- Y3Hf2ZrP6 (C2/m, No. 12): r2SCAN+SOC density of states within about 0.4 eV of the Fermi energy 0.343 states/eV per atom, energy of mixing ΔE_mix (reference states: YHfP2 and YZrP2, both in space group R-3m) -0.369 meV atom⁻¹
- Nb3VSe10 (Pm, No. 6): DFT-LDA density of states within about 0.4 eV of the Fermi energy 0.273 states/eV per atom
- W2Ga (Fmmm, No. 69): DFT-LDA (remark: doubtful: the average over energy may be far from the value at the Fermi level itself, and can even change the other way) density of states within about 0.4 eV of the Fermi energy 0.664 states/eV per atom
- LaGdCo6B4 (P6/mmm): r2SCAN meta-GGA density of states within about 0.4 eV of the Fermi energy 0.364 states/eV per atom, spin polarization near the Fermi level 5.09 %, maximum spin magnetic moment on a single atom 6.976 Bohr magnetons
- Ti3MoWAl (I4/mmm, No. 139): vdW-DF-C09 density of states within about 0.4 eV of the Fermi energy 1.015 states/eV per atom
- Pt3S8 (R-3): DFT (PBEsol) density of states within about 0.4 eV of the Fermi energy 0.502 states/eV per atom, ω_max(Γ) of the simulation cell 444.2 cm-1
- Ba2Cu3Ag (Cm, No. 8): HSEsol density of states within about 0.4 eV of the Fermi energy 0.367 states/eV per atom, energy of mixing ΔE_mix (reference states: BaAg2 and BaCu2, both in space group P6/mmm) 7.132 meV atom⁻¹
- Hf3VC4 (Pm-3m, No. 221): DFT-LDA density of states within about 0.4 eV of the Fermi energy 0.339 states/eV per atom, G_VRH 195.1 GPa, Hill Young's modulus EH 471.5 GPa, energy of mixing ΔE_mix (reference states: HfC and VC, both in space group Fm-3m) 133.7 meV atom⁻¹, Hill-averaged Poisson ratio 0.208, polycrystalline longitudinal elastic wave velocity vl 6.704 km/s
- Co9CuPd2 (Immm, No. 71): vdW-DF-cx density of states within about 0.4 eV of the Fermi energy 1.172 states/eV per atom, spin polarization near the Fermi level -72.35 %, maximum spin magnetic moment on a single atom 1.736 Bohr magnetons
- scandium monoselenide (P63/mmc, No. 194): r2SCAN+rVV10 density of states within about 0.4 eV of the Fermi energy 0.655 states/eV per atom
- Ta2NbSi2 (P4/mbm, No. 127): HSE06 hybrid DFT density of states within about 0.4 eV of the Fermi energy 0.424 states/eV per atom, ω_max(Γ) of the simulation cell 480.2 cm-1, energy of mixing ΔE_mix (reference states: Nb3Si2 and Ta3Si2, both in space group P4/mbm) 15.33 meV atom⁻¹
- Nb4NiRu (P2/m, No. 10): DFT (PBEsol) (remark: doubtful: it relaxed to a cell whose proportions differ from the given one's by over 8%) density of states within about 0.4 eV of the Fermi energy 1.084 states/eV per atom, ω_max(Γ) of the simulation cell 237.1 cm-1, energy of mixing ΔE_mix (reference states: Nb2Ru and Nb2Ni, both in space group I4/mmm) 109.0 meV atom⁻¹
- Ba3Sc2ZrO9 (P-3m1, No. 164), +3% biaxial strain in the (11-20) plane: r2SCAN meta-GGA density of states within about 0.4 eV of the Fermi energy 0.800 states/eV per atom, strain energy 19.12 meV atom⁻¹, mean biaxial stress (tension positive) 6.563 GPa
- MoPt4 (I4/m, No. 87): r2SCAN meta-GGA density of states within about 0.4 eV of the Fermi energy 0.856 states/eV per atom, ω_max(Γ) of the simulation cell 202.5 cm-1
- Ge4S7Te (Pm): rVV10 density of states within about 0.4 eV of the Fermi energy 0.249 states/eV per atom
- Y3ScS4 (Pm-3m): revTPSS density of states within about 0.4 eV of the Fermi energy 0.473 states/eV per atom, energy of mixing ΔE_mix (reference states: ScS and YS, both in space group Fm-3m) 26.37 meV atom⁻¹
- LaPt2Ag2 (Fmmm, No. 69): HSE06 hybrid DFT density of states within about 0.4 eV of the Fermi energy 0.304 states/eV per atom
- MnNi2CuN (P4/mmm): DFT-LDA (remark: not the ground state) density of states within about 0.4 eV of the Fermi energy 0.821 states/eV per atom, spin polarization near the Fermi level -16.07 %, maximum spin magnetic moment on a single atom 2.967 Bohr magnetons
- Co2FeGa (P4/mmm, No. 123): r2SCAN+rVV10 density of states within about 0.4 eV of the Fermi energy 0.541 states/eV per atom, spin polarization near the Fermi level -23.61 %, maximum spin magnetic moment on a single atom 2.985 Bohr magnetons
- LaRuSi (P4/nmm, No. 129): HISS density of states within about 0.4 eV of the Fermi energy 0.533 states/eV per atom
- CoIrNi2Cu8 (I4/mmm): optPBE-vdW density of states within about 0.4 eV of the Fermi energy 0.845 states/eV per atom, maximum spin magnetic moment on a single atom 1.651 Bohr magnetons, energy of mixing ΔE_mix (reference states: IrNiCu4 and CoNiCu4, both in space group P4/mmm) -16.42 meV atom⁻¹
- LaPdMnGe2 (F222, No. 22): DFT (PBEsol) density of states within about 0.4 eV of the Fermi energy 0.579 states/eV per atom, spin polarization near the Fermi level -3.62 %, maximum spin magnetic moment on a single atom 3.372 Bohr magnetons
- Mg2RuIn3 (R-3m, No. 166): r2SCAN+rVV10 density of states within about 0.4 eV of the Fermi energy 0.394 states/eV per atom
- FrRbSe4 (C2/m, No. 12): HSE12s (remark: doubtful: it relaxed to a cell whose proportions differ from the given one's by over 8%) density of states within about 0.4 eV of the Fermi energy 0.356 states/eV per atom